According to DFT (r2SCAN), Rb4Au7Sn2 (R-3m) has a ρ of 8.22 g/cc, an energy of cohesion of 2.96 eV per atom and a total density of states (TDOS) at EF of 0.26 per eV per atom.